Calculated properties

When rhombohedral Ta5Mo4Fe (R-3m) is calculated with DFT-r2SCAN, the total magnetic moment per atom is 0.00 μB/atom.
When beta-Ga2O3 (C2/m) is calculated with r2SCANh, the total magnetic moment per atom is 0.00 μB/atom.
We ran DFT-HSE06 on monoclinic Cu2HgGeSeS3 (Cm) and found that its total magnetic moment per atom is 0.00 μB/atom.
We ran DFT-r2SCAN on orthorhombic AlSbO4 (Cmmm) and found that its total magnetic moment per atom is 0.00 μB/atom.
When GaVF6 (R-3) is calculated with r2SCAN+U (remark: the magnetic order is undecided), the total magnetic moment per atom is 0.25 μB/atom.
When double perovskite La2MgTiO6 is calculated with r2SCAN+rVV10, the total magnetic moment per atom is 0.00 μB/atom.
When tetragonal Na2HgSiTe4 (I-4) is calculated with DFT-r2SCAN, the total magnetic moment per atom is 0.00 μB/atom.
We ran r2SCAN+rVV10 on tetragonal CdIn2GeAs4 (I-4) and found that its total magnetic moment per atom is 0.00 μB/atom.
We ran r2SCAN+rVV10 on tetragonal SrPd4Sb2 (P4_2/mnm) and found that its total magnetic moment per atom is 0.00 μB/atom.
When hexagonal ZnP2 (P6_3/mmc) is calculated with optB86b-vdW, the total magnetic moment per atom is 0.00 μB/atom.
We ran DFT-r2SCAN on orthorhombic Sr2NiSi (Pmmn) and found that its total magnetic moment per atom is 0.00 μB/atom.
We ran DFT-r2SCAN on hexagonal Li4SrAl (P6/mmm) and found that its total magnetic moment per atom is 0.00 μB/atom.
We ran optB86b-vdW on cotunnite-type SrH2 (Pnma) and found that its total magnetic moment per atom is 0.00 μB/atom.
When tetragonal PdAu (I4_1/amd) is calculated with DFT-r2SCAN, the total magnetic moment per atom is 0.00 μB/atom.
We ran DFT-HSE06 on monoclinic Ag2ZnSiSe2S2 (C2) and found that its total magnetic moment per atom is 0.00 μB/atom.
We ran DFT-r2SCAN on Ni2GeO4 (Fd-3m) and found that its total magnetic moment per atom is 0.00 μB/atom.
We ran DFT-r2SCAN on monoclinic Sn2Te5 (C2/m) and found that its total magnetic moment per atom is 0.00 μB/atom.
When monoclinic SrNb2O6 (P2_1/c) is calculated with DFT-r2SCAN, the total magnetic moment per atom is 0.00 μB/atom.
We ran r2SCAN+rVV10 on BaCaBi (P4/nmm) (remark: the magnetic order is undecided) and found that its total magnetic moment per atom is 0.33 μB/atom.
We ran DFT-r2SCAN on CaSb2Te4 (R-3m) and found that its total magnetic moment per atom is 0.00 μB/atom.
We ran DFT-r2SCAN on TiPbSi (C2/c) and found that its total magnetic moment per atom is 0.00 μB/atom.
When monoclinic Li2Pd3Pt (C2/m) is calculated with DFT-r2SCAN, the total magnetic moment per atom is 0.00 μB/atom.
When rhombohedral CaZrN2 (R-3m) is calculated with r2SCANh, the total magnetic moment per atom is 0.00 μB/atom.
We ran DFT-r2SCAN on Ca2Cu17 (R-3m) and found that its total magnetic moment per atom is 0.00 μB/atom.